DFT results

Formula	Symmetry	Case	Method	Remark	Result
GaAl<sub>3</sub>As<sub>2</sub>Bi<sub>2</sub>	P3m1, trigonal	-	DFT-r2SCAN	-	lowest optical phonon at the zone centre (negative if imaginary) 32.39 cm⁻¹
CdHg<sub>3</sub>S<sub>3</sub>Se	R3m, rhombohedral	-	DFT-r2SCAN	-	lowest optical phonon at the zone centre (negative if imaginary) 17.55 cm⁻¹; mean lattice thermal conductivity at 300 K 0.582 W/(m K); lattice thermal conductivity across the c axis at 300 K 0.712 W/(m K); lattice thermal conductivity along the c axis at 300 K 0.323 W/(m K); mean lattice thermal conductivity at 300 K with a single isotope of each element 0.586 W/(m K)
BaSr<sub>4</sub>N<sub>2</sub>O<sub>2</sub>	C2/m, monoclinic	-	DFT-PBEsol	-	lowest optical phonon at the zone centre (negative if imaginary) -42.52 cm⁻¹
CuS	P6<sub>3</sub>mc, hexagonal	+1.2% biaxial strain parallel to (0001)	DFT-r2SCAN	-	lowest optical phonon at the zone centre (negative if imaginary) 23.40 cm⁻¹
TlInCd<sub>2</sub>F<sub>4</sub>Cl<sub>2</sub>	I4mm, tetragonal	under 2 GPa	DFT-r2SCAN	-	lowest optical phonon at the zone centre (negative if imaginary) 40.71 cm⁻¹; mean electronic relative permittivity 3.543; long-wavelength refractive index (mean over directions) 1.882
Cs3Ag3Sb2	R-3m	-	DFT-PBEsol	-	lowest optical phonon at the zone centre (negative if imaginary) 25.51 cm⁻¹; mean electronic relative permittivity 7.729; long-wavelength refractive index (mean over directions) 2.780
SnGe<sub>3</sub>C<sub>2</sub>	P3m1, trigonal	under 5 GPa	DFT-HSE06	-	lowest optical phonon at the zone centre (negative if imaginary) 60.08 cm⁻¹
TaTi<sub>3</sub>Si<sub>4</sub>	Pmm2, orthorhombic	-	PET-OMat-S (machine-learned potential)	-	lowest optical phonon at the zone centre (negative if imaginary) 101.7 cm⁻¹
HfTi<sub>2</sub>Au	P4/mmm, tetragonal	-	DFT-r2SCAN	-	lowest optical phonon at the zone centre (negative if imaginary) 77.55 cm⁻¹
SbPTeSe<sub>2</sub>	Cm, monoclinic	-	rVV10	-	lowest optical phonon at the zone centre (negative if imaginary) -97.12 cm⁻¹
NbCuZn<sub>2</sub>	P4/mmm, tetragonal	-	HISS	-	lowest optical phonon at the zone centre (negative if imaginary) 136.5 cm⁻¹
Ga4Al2As5Sb	P3m1	-	DFT-r2SCAN	-	lowest optical phonon at the zone centre (negative if imaginary) 37.89 cm⁻¹
YCr<sub>2</sub>GeSi	I4mm, tetragonal	-	PET-OMat-S (machine-learned potential)	not the ground state	lowest optical phonon at the zone centre (negative if imaginary) -71.00 cm⁻¹
InGa<sub>3</sub>P<sub>3</sub>Sb	Pm, monoclinic	sheared by +2.25% between the [010] and [100] axes	DFT-r2SCAN	-	lowest optical phonon at the zone centre (negative if imaginary) 49.45 cm⁻¹
PbGe<sub>7</sub>	R3, rhombohedral	-	PET-OMat-S (machine-learned potential)	-	lowest optical phonon at the zone centre (negative if imaginary) 40.89 cm⁻¹
Sc2GeSe4	C2/m	-	PET-MAD-S 1.6 (machine-learned potential)	-	lowest optical phonon at the zone centre (negative if imaginary) 43.91 cm⁻¹
V<sub>4</sub>GeSn<sub>3</sub>	Amm2, orthorhombic	-	DFT-r2SCAN	-	lowest optical phonon at the zone centre (negative if imaginary) -89.87 cm⁻¹
KInC<sub>2</sub>O<sub>6</sub>	R-3, rhombohedral	+0.8% biaxial strain parallel to (0001)	DFT-r2SCAN	-	lowest optical phonon at the zone centre (negative if imaginary) 108.8 cm⁻¹; mean electronic relative permittivity 2.616; long-wavelength refractive index (mean over directions) 1.617; birefringence (extraordinary less ordinary index) -0.226
V<sub>2</sub>Ru<sub>3</sub>Cu	P4/mmm, tetragonal	-	DFT-PBEsol	-	lowest optical phonon at the zone centre (negative if imaginary) 91.18 cm⁻¹; resistivity from phonons at 300 K (in the basal plane) 18.10 μΩ cm; resistivity from phonons at 300 K (along c) 23.33 μΩ cm; electron-phonon coupling constant λ 0.298; electrons' mean free path at 300 K 9.535 nm
Sr2TiRuO6	I4/m	-	DFT-PBEsol	-	lowest optical phonon at the zone centre (negative if imaginary) 21.17 cm⁻¹
YSBr	Pmmn, orthorhombic	-	rVV10	-	lowest optical phonon at the zone centre (negative if imaginary) 47.30 cm⁻¹
CaCu<sub>2</sub>Sn<sub>2</sub>	C2/m, monoclinic	-	DFT-PBEsol	-	lowest optical phonon at the zone centre (negative if imaginary) 97.62 cm⁻¹
Ta2WMo	P4mm	-	EAM (force field)	-	lowest optical phonon at the zone centre (negative if imaginary) 111.4 cm⁻¹
Nb<sub>8</sub>Ag	I4/mmm, tetragonal	-1% biaxial strain parallel to (001)	DFT-r2SCAN	-	lowest optical phonon at the zone centre (negative if imaginary) 110.4 cm⁻¹